{"formula": "RuAsTe", "sg": "P21/c", "xc": "DFT (r2SCAN)", "non-SOC r2SCAN band gap [eV]": 0.31}
{"formula": "triclinic C18H15CrNO3", "sg": "P-1", "xc": "r2SCAN+rVV10", "n-type DOS effective mass [mₑ]": 6.2, "effective density of states at the conduction band edge at 300 K [cm^-3]": 3.9e+20, "energy separation between the two lowest conduction bands [eV]": 0.03, "density of states effective mass of holes [mₑ]": 16, "Nv at 300 K [cm^-3]": 1.7e+21, "splitting of the top two valence bands [eV]": 0.00}
{"formula": "scheelite-type LiBiF4", "xc": "DFT (r2SCAN)", "effective mass of conduction electrons within the a–b plane [mₑ]": 1.3, "electron effective mass along the c axis [mₑ]": 6.2}
{"formula": "trigonal Ba2PdGe6", "sg": "P-3m1", "xc": "DFT (r2SCAN)", "resistivity–mean free path product along the worst axis [×10⁻¹⁶ Ω m²]": 34.7}
{"formula": "orthorhombic Hf3RhCu2", "sg": "Cmmm", "xc": "DFT (r2SCAN)", "5d-projected electron count per Hf site in the occupied bands": 3.1, "occupied Hf 5d band centre relative to EF [eV]": -2.55, "4d-projected electron count per Rh site in the occupied bands": 8.3, "occupied Rh 4d band centre relative to EF [eV]": -3.43, "3d-projected electron count per Cu site in the occupied bands": 9.6, "occupied Cu 3d band centre relative to EF [eV]": -3.54}
{"formula": "trigonal Ge2As2Se5", "sg": "P-3m1", "xc": "hybrid DFT (HSE06)", "calculated band gap Eg [eV]": 0.74}
{"formula": "triclinic BaAgHgF6", "sg": "P1", "xc": "hybrid DFT (HSE06)", "calculated band gap Eg [eV]": 3.03}
{"formula": "Ag3TeSe", "sg": "R-3m", "xc": "r2SCAN+rVV10", "wavelength of the dip in reflectivity [nm]": 520, "R at the reflectance dip [%]": 28}
{"formula": "monoclinic Ca4AuGa", "sg": "C2/c", "xc": "DFT (r2SCAN)", "interband contribution to ε2 at 3 eV": 3.5, "interband contribution to ε2 at 5 eV": 4.5}
{"formula": "mascagnite (diammonium sulfate)", "xc": "r2SCAN+rVV10", "2p-projected electron count per O site in the occupied bands": 4.9, "DOS-weighted average of E − E_VBM over occupied O 2p states [eV]": -2.30}
{"formula": "tetragonal La2Sc2CSb2", "sg": "I4/mmm", "xc": "DFT (r2SCAN)", "D(EF) [per eV per atom]": 0.63}
{"formula": "Fe3B7O13F boracite", "xc": "hybrid DFT (HSE06)", "largest unsigned sphere-projected magnetic moment among iron sites [μ_B]": 3.48}
{"formula": "Gd4N2Se3", "sg": "C2/m", "xc": "DFT (r2SCAN)", "average Gd Bader charge [e]": 1.87, "average N Bader charge [e]": -1.74, "average Se Bader charge [e]": -1.34}
{"formula": "LaRuF6", "sg": "Fm-3m", "xc": "DFT (r2SCAN)", "largest local spin moment inside an integration sphere [μ_B]": 0.64}
{"formula": "orthorhombic Sr3Mg2Au3Sn", "sg": "Amm2", "xc": "DFT (r2SCAN)", "interband contribution to ε2 at 3 eV": 6.7, "interband contribution to ε2 at 5 eV": 5.2}
{"formula": "monoclinic CoFeGe2O6", "sg": "C2/c", "xc": "r2SCAN+U", "formation energy from the elements [eV/atom]": -1.72}
{"formula": "triclinic AgGaI2Br2", "sg": "P1", "xc": "r2SCAN+rVV10", "splitting of the top two valence bands [eV]": 0.06}
{"formula": "Ag2PdAuCl6", "sg": "P1", "xc": "r2SCAN+rVV10", "energy separation to the next valence band of the same spin [eV]": 0.23}
{"formula": "cubic TaMnRuSi", "sg": "F-43m", "xc": "DFT (r2SCAN)", "first-neighbor distance r(Mn–Si) [Å]": 2.58, "first-neighbor distance r(Ta–Mn) [Å]": 2.58, "first-neighbor distance r(Ta–Ru) [Å]": 2.58}
{"formula": "tetragonal ZrNbAl", "sg": "I4/mmm", "xc": "DFT (r2SCAN)", "CIELAB lightness L*": 76, "a* coordinate in CIELAB color space": 3, "b* coordinate in CIELAB colour space": -3, "chroma in the CIE L*a*b* colour space": 4}
{"formula": "Y6Sb2Te3Se", "sg": "C2/m", "xc": "hybrid DFT (HSE06)", "calculated band gap with SOC [eV]": 0.00}
{"formula": "cubic MgZrIr2", "sg": "Fm-3m", "xc": "DFT (r2SCAN)", "shear elastic modulus [GPa]": 94.4, "Young's modulus (Y) [GPa]": 244, "transverse contraction ratio": 0.29, "density ρ [g/cm3]": 12.8, "bulk modulus (K) [GPa]": 194, "AU": 0.17}
{"formula": "FeIr4Al3", "sg": "P4/mmm", "xc": "DFT (r2SCAN)", "DOS at EF with SOC [per eV per atom]": 0.30, "cohesive energy Ec including the spin-orbit interaction [eV/atom]": 5.92}
{"formula": "tetragonal CrHfN2", "sg": "I41/amd", "xc": "DFT (r2SCAN)", "real part of the relative permittivity at 633 nm": -1.5, "imaginary permittivity ε″ at 633 nm": 3.3}